Computed values

We ran r2SCAN+rVV10 on the removal of one surface atom as Al(g) on S-adsorbed Al(110) (θ = 8.9 S/nm², initially adsorbate-free surface) (0.90 nm² cell) (remark: not checked against measurements; a rebuilt layer, which a real surface needn't reach; an upper bound) and found that its ΔE_rem (minimum over sites found, any ligands supplied by the surface) is 3.58 eV.

We ran HSE06//r2SCAN+rVV10 on the removal of one surface atom as SiF4(g) on α-cristobalite SiO2(101) with 4.9 F per nm², after adsorbing 1.2 HF per nm² (1.63 nm² cell) (remark: not checked against measurements; a rebuilt layer, which a real surface needn't reach; an upper bound) and found that its ΔE_rem (minimum over sites found, any ligands supplied by the surface) is 2.18 eV.

We ran HSE06//r2SCAN+rVV10 on the removal of one surface atom as H2O(g) on initially bare MgO(100), after adsorbing 17.0 HF per nm² (1.41 nm² cell) (remark: not checked against measurements; a rebuilt layer, which a real surface needn't reach; an upper bound) and found that its ΔE_rem (minimum over sites found, any ligands supplied by the surface) is 0.71 eV.

When the removal of one surface atom as H2O(g) on hydroxylated monoclinic HfO₂(-111) at 2.3 terminal and 2.3 bridging OH per 100 Å², after adsorbing 6.1 HF per 100 Å² (1.31 nm² cell) is calculated with RPBE//r2SCAN+rVV10 (remark: not checked against measurements; a rebuilt layer, which a real surface needn't reach; an upper bound), the ΔE_rem (minimum over sites found, any ligands supplied by the surface) is 0.36 eV.

We ran RPBE//r2SCAN+rVV10 on the removal of one surface atom as SiBr(g) on Si₀.₅Ge₀.₅(100)(2×1) with one H per dimer atom, after H-to-Br exchange of 4.9 H/nm² (1.23 nm² cell) (remark: not checked against measurements; an upper bound; one random arrangement of the alloy) and found that its ΔE_rem (minimum over sites found, any ligands supplied by the surface) is 4.28 eV.

We ran rev-vdW-DF2//r2SCAN+rVV10 on the removal of one surface atom as MoCl5(g) on Cl-adsorbed Mo(100) (θ = 7.6 Cl/nm², initially adsorbate-free surface) (0.79 nm² cell) (remark: not checked against measurements; an upper bound; r2SCAN+rVV10's magnetism here may be an artefact) and found that its ΔE_rem (minimum over sites found, any ligands supplied by the surface) is 10.46 eV.

We ran r2SCAN+rVV10 on the removal of one surface atom as AlF3(g) on clean AlN(10-10) surface after uptake of 8.6 F atoms/nm² (0.93 nm² cell) (remark: not checked against measurements; a rebuilt layer, which a real surface needn't reach; an upper bound) and found that its ΔE_rem (minimum over sites found, any ligands supplied by the surface) is 6.86 eV.

We ran RPBE//r2SCAN+rVV10 on the removal of one surface atom as YF3(g) on initially bare C-type (bixbyite) Y₂O₃(111) after HF adsorption to a surface coverage of 4.6 per square nanometer (1.94 nm² cell) (remark: not checked against measurements; a rebuilt layer, which a real surface needn't reach; an upper bound) and found that its ΔE_rem (minimum over sites found, any ligands supplied by the surface) is 4.50 eV.